Computed values

compound; symmetry; case; theory; result
K2BaMgP2O8; P-3m1; Bi substituting for P, 1 in 6; r²SCAN; "cell parameter a 5.536 Å; c-axis lattice parameter 7.296 Å; average of the 4 shortest interatomic distances from the doping site 1.969 Å; volume change per atom 5.015 %"
Ti4C3Sb; P63/mmc; P dopant on a C site (site 1 of 2), P doping level: 5.56%; r²SCAN; "cell parameter a 3.174 Å; c-axis lattice parameter 23.31 Å; average of the 6 shortest interatomic distances from the doping site 2.349 Å; volume change per atom 1.973 %"
Cd3Sn4HgTe8; C2/m; -; r²SCAN; "cell parameter a 15.11 Å; lattice parameter b 8.843 Å; c-axis lattice parameter 7.656 Å"
Cu3Au-type PtNi3; -; Ca dopant on a Ni site, 1/24 substitution; GGA-PBEsol; "cell parameter a 3.636 Å; average of the 12 shortest interatomic distances from the doping site 2.676 Å; volume change per atom 2.950 %"
K2HfNbO6; Fm-3m; Ba substituting for K, 1 in 8; r²SCAN; "cell parameter a 8.157 Å; average of the 12 shortest interatomic distances from the doping site 2.853 Å; volume change per atom 0.458 %"
cobalt nickel arsenide Co2Ni3As2; Ibam; -; r²SCAN; "cell parameter a 5.593 Å; lattice parameter b 11.08 Å; c-axis lattice parameter 5.184 Å; theoretical density 9.172 g/cc; mean distance to the closest neighbouring atom 2.317 Å; minimum distance between any two atoms 2.298 Å"
lanthanum rhodium silver antimonide La2Rh4AgSb3; P-4m2; Sr dopant on a La site, 1/8 substitution; r²SCAN; "cell parameter a 4.402 Å; c-axis lattice parameter 10.99 Å; average of the 16 shortest interatomic distances from the doping site 3.449 Å; volume change per atom 0.142 %"
Ti-Ru-Pt-Al compound TiRuPtAl; P4mm; Nb dopant on a Ti site, 1/8 substitution; r²SCAN; "cell parameter a 3.154 Å; c-axis lattice parameter 5.851 Å; average of the 14 shortest interatomic distances from the doping site 2.868 Å; volume change per atom 0.764 %"
beta-FeB4O7; -; Mn dopant on a Fe site, 1/4 substitution; r²SCAN; "cell parameter a 10.84 Å; lattice parameter b 6.582 Å; c-axis lattice parameter 5.183 Å; average of the 5 shortest interatomic distances from the doping site 2.107 Å; volume change per atom 0.416 %"
Nb-Pd-Zn compound NbPd5Zn; P4/mmm; Li dopant on a Zn site, 1/4 substitution; r²SCAN; "cell parameter a 3.981 Å; c-axis lattice parameter 6.864 Å; average of the 8 shortest interatomic distances from the doping site 2.509 Å; volume change per atom -0.656 %"
A15 Mo3Ge; Pm-3n; Ta substituting for Ge, 1 in 8; r²SCAN; "cell parameter a 4.956 Å; average of the 12 shortest interatomic distances from the doping site 2.807 Å; volume change per atom 1.340 %"
La-Y-Pt compound La3YPt8; Cm; Cu dopant on a Pt site (site 1 of 4), 1/24 substitution; r²SCAN; "cell parameter a 9.550 Å; lattice parameter b 5.511 Å; c-axis lattice parameter 9.460 Å; average of the 6 shortest interatomic distances from the doping site 2.641 Å; volume change per atom -0.411 %"
CaIrSn; P31m; -; r²SCAN; "cell parameter a 7.181 Å; c-axis lattice parameter 4.311 Å"
Ta-Pt compound Ta8Pt; Fmmm; Zr dopant on a Ta site (next to 8 Ta), 1/32 substitution; r²SCAN; "cell parameter a 4.677 Å; lattice parameter b 9.917 Å; c-axis lattice parameter 13.72 Å; average of the 8 shortest interatomic distances from the doping site 2.876 Å; volume change per atom 0.543 %"
Cu2SiSe3; Cmc21; Bi dopant on a Si site, 1/6 substitution; r²SCAN; "cell parameter a 11.61 Å; lattice parameter b 6.731 Å; c-axis lattice parameter 6.547 Å; average of the 4 shortest interatomic distances from the doping site 2.756 Å; volume change per atom 3.032 %"
scandium chromium carbide Sc2CrC2; C2/m; Nb dopant on a Sc site (4-fold site), 1/12 substitution; r²SCAN; "cell parameter a 10.18 Å; lattice parameter b 4.680 Å; c-axis lattice parameter 6.198 Å; average of the 4 shortest interatomic distances from the doping site 2.205 Å; volume change per atom -1.408 %"